DFT results

formula	space group	method	3d orbital population per Zn atom (occupied states)	barycentre of the filled part of the Zn 3d band referenced to the valence band edge Ev [eV]	3d orbital population per Ni atom (occupied states)	barycentre of the filled part of the Ni 3d band referenced to the valence band edge Ev [eV]	3d orbital population per V atom (occupied states)	barycentre of the filled part of the V 3d band referenced to the valence band edge Ev [eV]
orthorhombic ZnNiVO(PO₄)₂	Pnma	r2SCAN+U	10	-5.83	8.2	-3.23	2.9	-3.48